crystal & symmetry & case & method & remark & result \\
\hline
3C-SiC & F-43m & I on C's site, in the growth that favours it most, with chemical potentials relative to the elements of -1.06 eV for I and -0.59 eV for C & r²SCAN with HSE06 band edges & not converged with the cell's size; an unsure finite-size correction; not checked against measurements & formation energy with Fermi level at valence band top (charge +3) 4.89 eV; formation energy with Fermi level at valence band top (charge +2) 6.31 eV; formation energy with Fermi level in mid gap 8.23 eV \\
InAl7N8 & Cm & interstitial Mo, an ordered alloy, with chemical potentials relative to the elements of -1.07 eV for Mo & r²SCAN with HSE06 band edges & a lower state may be missing; an unsure finite-size correction; not checked against measurements & formation energy with Fermi level at valence band top (charge +6) 1.74 eV; formation energy with Fermi level at valence band top (charge +5) 0.97 eV; formation energy with Fermi level at valence band top (charge +4) 0.88 eV; formation energy with Fermi level at valence band top (charge +3) 1.60 eV; formation energy with Fermi level at valence band top (charge +2) 3.46 eV; formation energy with Fermi level in mid gap 7.99 eV \\
cubic Sc2O3 & - & interstitial As atom (As_i), Δμ_i = 0 for all elements, relative to the elemental phases & HSE06 & a lower state may be missing; an unsure finite-size correction; not checked against measurements & formation energy with Fermi level at valence band top (charge +5) -6.47 eV \\
c-BN & - & substitutional P on the B site (PB), under the most favourable growth conditions for the dopant, Δμ_P = 0 eV and Δμ_B = -1.6 eV relative to the elemental phases & r²SCAN with HSE06 band edges & an unsure finite-size correction; not checked against measurements & formation energy with Fermi level at valence band top (charge +2) -1.25 eV; formation energy with Fermi level in mid gap 4.54 eV \\
cubic BAs & - & interstitial Cr atom (Cr_i), at the chemical-potential limit giving the lowest formation energy, Δμ(Cr) = -0.83 eV (elemental reference) & r²SCAN with HSE06 band edges & a lower state may be missing; the defect may not keep this charge in a larger cell; an unsure finite-size correction; not checked against measurements & formation energy with Fermi level at valence band top (charge +3) 4.83 eV \\
monoclinic Ga2O3 & - & substitutional Sc on the Ga site (ScGa), Wyckoff 4i, first shell of 6 O, mean neighbour distance 2.00 Å, at the chemical-potential limit most favourable to the defect (Sc: -4.61 eV, Ga: -0.17 eV, zero = pure element) & r²SCAN with HSE06 band edges & not checked against measurements & formation energy with Fermi level at valence band top (charge 0) 0.28 eV; formation energy with Fermi level in mid gap 0.28 eV \\
sapphire (Al2O3) & - & interstitial Cr atom (Cr_i), Δμ_i = 0 for all elements, relative to the elemental phases & HSE06 & a lower state may be missing; the guest may have taken a host atom's site; a hybrid suits this metal reservoir poorly; not checked against measurements & formation energy with Fermi level at valence band top (charge +4) -7.47 eV; formation energy with Fermi level at valence band top (charge +3) -7.08 eV \\
B-Ta2O5 & C2/c & substitutional C on the O site (CO), site 8f, 2 × Ta, mean distance 1.92 Å, growth optimized for incorporation, Δμ(C) = 0 eV, Δμ(O) = -3.78 eV vs. elemental references & r²SCAN with HSE06 band edges & not checked against measurements & formation energy with Fermi level at valence band top (charge +4) -8.24 eV; formation energy with Fermi level at valence band top (charge +3) -5.02 eV; formation energy with Fermi level at valence band top (charge +2) -2.34 eV; formation energy with Fermi level at valence band top (charge +1) 0.90 eV; formation energy with Fermi level at valence band top (charge -1) 7.48 eV; formation energy with Fermi level at valence band top (charge -2) 10.63 eV \\
α-MoO3 & - & interstitial K atom (K_i), at the chemical-potential limit giving the lowest formation energy, Δμ(K) = -3.43 eV (elemental reference) & r²SCAN+rVV10 with HSE06 band edges & a lower state may be missing; not converged with the cell's size; not checked against measurements & formation energy with Fermi level at valence band top (charge +1) 0.50 eV; formation energy with Fermi level in mid gap 2.12 eV \\
ZrHfO4 & P21 & substitutional Ge on the Zr site (GeZr), atomically ordered alloy, growth limit most favourable to defect formation, germanium and zirconium chemical potentials of -3.38 and -9.04 eV, respectively, measured from the elements & r²SCAN with HSE06 band edges + a polaron self-interaction correction & not checked against measurements & formation energy with Fermi level at valence band top (charge +1) 0.46 eV \\
wurtzite CdS & - & interstitial B atom (B_i), at the chemical-potential limit giving the lowest formation energy, Δμ(B) = -0.11 eV (elemental reference) & r²SCAN+rVV10 with HSE06 band edges & a lower state may be missing; an unsure finite-size correction; not checked against measurements & formation energy with Fermi level at valence band top (charge +3) -0.74 eV; formation energy with Fermi level in mid gap 2.60 eV \\
InN & - & substitutional H on the N site (HN), Δμ_H = -0.71 eV, Δμ_N = -0.2 eV, relative to the elemental phases & r²SCAN with HSE06 band edges + a hydrogenic model with r²SCAN's band mass & an unsure finite-size correction; not checked against measurements & formation energy with Fermi level at valence band top (charge +1) 0.40 eV; formation energy with Fermi level at valence band top (charge 0) 1.07 eV \\
tungstenite (WS2) & P63/mmc & substitutional Be on the W site (BeW), under the most favourable growth conditions for the dopant, Δμ_Be = -2.47 eV and Δμ_W = -2.74 eV relative to the elemental phases & r²SCAN+rVV10 with HSE06 band edges & a lower state may be missing; not checked against measurements & formation energy with Fermi level at valence band top (charge -1) 4.67 eV; formation energy with Fermi level at valence band top (charge -2) 5.73 eV; formation energy with Fermi level in mid gap 3.88 eV \\
bixbyite Y2O3 & - & substitutional Se on the O site (SeO), Δμ_i = 0 for all elements, relative to the elemental phases & HSE06 & an unsure finite-size correction; not checked against measurements & formation energy with Fermi level at valence band top (charge +6) -2.68 eV \\
beta-Si3N4 & P63/m & interstitial Mg atom (Mg_i), at the chemical-potential limit giving the lowest formation energy, Δμ(Mg) = -0.99 eV (elemental reference) & r²SCAN with HSE06 band edges & a lower state may be missing; not checked against measurements & formation energy with Fermi level at valence band top (charge +2) -2.67 eV; formation energy with Fermi level at valence band top (charge +1) 1.64 eV; formation energy with Fermi level at valence band top (charge 0) 6.24 eV; formation energy with Fermi level in mid gap 3.10 eV \\
Ge4Se3S & P-1 & substitutional B on the Se site (BSe), ordered alloy, 2i site, 3 Ge neighbors at 2.56 Å on average, most favorable growth conditions for the defect, Δμ_B = -0.38 eV, Δμ_Se = -0.48 eV relative to the elements & r²SCAN+rVV10 with HSE06 band edges & not checked against measurements & formation energy with Fermi level at valence band top (charge -3) 5.54 eV \\
GaN & - & substitutional P on the Ga site (PGa), under the most favourable growth conditions for the dopant, Δμ_P = -0.78 eV and Δμ_Ga = -0.27 eV relative to the elemental phases & r²SCAN with HSE06 band edges + a hydrogenic model with r²SCAN's band mass & not checked against measurements & formation energy with Fermi level at valence band top (charge +1) 0.66 eV; formation energy with Fermi level at valence band top (charge 0) 3.85 eV \\
AlN & - & substitutional Br on the N site (BrN), under the most favourable growth conditions for the dopant, Δμ_Br = -1.67 eV and Δμ_N = -3.26 eV relative to the elemental phases & r²SCAN with HSE06 band edges & not converged with the cell's size; not checked against measurements & formation energy with Fermi level at valence band top (charge +2) -1.86 eV; formation energy with Fermi level in mid gap 3.74 eV \\
zinc-blende GeSi & F-43m & interstitial Au, in the growth that favours it most, with chemical potentials relative to the elements of -0.02 eV for Au & r²SCAN with HSE06 band edges & a lower state may be missing; the defect may not keep this charge in a larger cell; not checked against measurements & formation energy with Fermi level at valence band top (charge -1) 4.19 eV \\
sinoite (Si2ON2) & - & interstitial Co atom (Co_i), at the chemical-potential limit giving the lowest formation energy, Δμ(Co) = 0 eV (elemental reference) & r²SCAN with HSE06 band edges & a lower state may be missing; an unsure finite-size correction; not checked against measurements & formation energy with Fermi level at valence band top (charge +2) -1.93 eV; formation energy with Fermi level at valence band top (charge -3) 20.39 eV; formation energy with Fermi level at valence band top (charge -4) 27.47 eV \\
As2Se3 & C2/m & substitutional Ge on the As site (GeAs), Wyckoff 4i, first shell of 6 Se, mean neighbour distance 2.68 Å, at the chemical-potential limit most favourable to the defect (Ge: -0.49 eV, As: 0 eV, zero = pure element) & r²SCAN+rVV10 with HSE06 band edges & not checked against measurements & formation energy with Fermi level at valence band top (charge +1) 0.18 eV; formation energy with Fermi level at valence band top (charge 0) 0.53 eV; formation energy with Fermi level at valence band top (charge -1) 1.03 eV; formation energy with Fermi level in mid gap 0.50 eV \\
hafnon (HfSiO4) & - & substitutional Zn on the Si site (ZnSi), under the most favourable growth conditions for the dopant, Δμ_Zn = -2.18 eV and Δμ_Si = -7.1 eV relative to the elemental phases & r²SCAN with HSE06 band edges + a polaron self-interaction correction & not checked against measurements & formation energy with Fermi level at valence band top (charge -1) 5.91 eV \\
WO3 & P21/c & interstitial Si atom (Si_i), at the chemical-potential limit giving the lowest formation energy, Δμ(Si) = -4.45 eV (elemental reference) & r²SCAN with HSE06 band edges + a hydrogenic model with r²SCAN's band mass & a lower state may be missing; not checked against measurements & formation energy with Fermi level at valence band top (charge +3) -5.46 eV; formation energy with Fermi level at valence band top (charge +2) -2.47 eV; formation energy with Fermi level at valence band top (charge +1) 0.58 eV; formation energy with Fermi level at valence band top (charge 0) 3.68 eV \\
cubic perovskite TiSrO3 & - & substitutional Ga on the Sr site (GaSr), under the most favourable growth conditions for the dopant, Δμ_Ga = -0.17 eV and Δμ_Sr = -3.89 eV relative to the elemental phases & r²SCAN with HSE06 band edges & not checked against measurements & formation energy with Fermi level at valence band top (charge +1) -1.11 eV; formation energy with Fermi level at valence band top (charge 0) 2.03 eV; formation energy with Fermi level at valence band top (charge -1) 4.63 eV; formation energy with Fermi level in mid gap 0.55 eV \\